Calculated properties

Task: estimate the DFT-r2SCAN result for crystalline TaTiC2 on amorphous ZrO2 (remark: a learned potential made the glass).
Answer: work function of the separated electrode 3.487 eV and work of adhesion Wad for rigid separation 1.882 J m-2

Task: estimate the DFT-r2SCAN result for largely disordered Sc3Ru on amorphous Al2O3 (remark: a learned potential made the glass).
Answer: work function of the separated electrode 3.034 eV and work of adhesion Wad for rigid separation 4.358 J m-2

Q: What does DFT-r2SCAN give for crystalline Ru3Nb on amorphous HfO2 (remark: a learned potential made the glass)?
A: The work function of the separated electrode is 4.448 eV and the work of adhesion Wad for rigid separation is 2.562 J m-2.

Q: What does DFT-r2SCAN give for the Hf3Ti–a-ZrO2 interface (remark: a learned potential made the glass)?
A: The work function of the separated electrode is 3.592 eV and the work of adhesion Wad for rigid separation is 4.533 J m-2.

Q: What does DFT-r2SCAN give for the crystalline Ir3Os–a-HfO2 interface, with 2 interfacial O atoms per nm² (remark: a learned potential made the glass)?
A: The work function of the separated electrode is 6.092 eV and the work of adhesion Wad for rigid separation is 2.191 J m-2.

Task: estimate the DFT-r2SCAN result for the Cd3Zr–a-HfO2 interface (remark: a learned potential made the glass).
Answer: work function of the separated electrode 3.600 eV and work of adhesion Wad for rigid separation 1.327 J m-2

Q: What does DFT-r2SCAN give for the crystalline MoTiN2–a-HfO2 interface (remark: a learned potential made the glass)?
A: The work function of the separated electrode is 3.148 eV and the work of adhesion Wad for rigid separation is 2.090 J m-2.

Q: What does DFT-r2SCAN give for the Ni3Fe–a-Al2O3 interface (remark: a learned potential made the glass)?
A: The work function of the separated electrode is 4.375 eV and the work of adhesion Wad for rigid separation is 1.692 J m-2.

Task: estimate the DFT-r2SCAN result for largely disordered CuNb on amorphous HfO2 with 2 O/nm² between them (remark: a learned potential made the glass).
Answer: work function of the separated electrode 4.239 eV and work of adhesion Wad for rigid separation 3.238 J m-2

Task: estimate the DFT-r2SCAN result for the largely disordered Ti3Sc–a-Al2O3 interface, with 2 interfacial O atoms per nm² (remark: a learned potential made the glass).
Answer: work function of the separated electrode 3.334 eV and work of adhesion Wad for rigid separation 4.157 J m-2

Q: What does DFT-r2SCAN give for the crystalline silver–a-Al2O3 interface (remark: a learned potential made the glass)?
A: The work function of the separated electrode is 4.498 eV and the work of adhesion Wad for rigid separation is 0.494 J m-2.

Task: estimate the DFT-r2SCAN result for crystalline Zr3Mo on amorphous HfO2 (remark: a learned potential made the glass).
Answer: work function of the separated electrode 3.770 eV and work of adhesion Wad for rigid separation 3.406 J m-2